First-principles data

Hg<sub>2</sub>Cd<sub>2</sub>S<sub>3</sub>Se (#156) by PET-OMat-S (machine-learned potential) → lowest optical phonon frequency at Γ (imaginary shown as negative) 15.17 cm-1
BaSrTi<sub>2</sub>O<sub>6</sub> (#38), +3% uniaxial strain along [010] by rigid-ion Morse (force field) (remark: doubtful) → volume 12.6 Å3/atom